{"formula": "(001)-oriented polar orthorhombic Hf₀.₅Zr₀.₅O₂ (space group Pca2_1) between short-circuited titanium-terminated TiN(111) electrodes", "case": "8 cation planes thick, ordered alloy, rock-salt TiN strained to fit the film, abrupt single-domain model, polarization counted from cubic fluorite, with Zr in place of all the outermost cations at its top interface, polarized away from the top interface, planes counted from the interface that the polarization points away from", "xc": "r2SCAN+rVV10", "remark": "not checked against measurements; the film became distorted at an interface", "Bader charge averaged over the cations in cation plane 1 [e]": 2.23, "Bader charge averaged over the cations in cation plane 2 [e]": 2.66, "Bader charge averaged over the cations in cation plane 3 [e]": 2.67, "Bader charge averaged over the cations in cation plane 4 [e]": 2.67, "Bader charge averaged over the cations in cation plane 5 [e]": 2.67, "Bader charge averaged over the cations in cation plane 6 [e]": 2.64}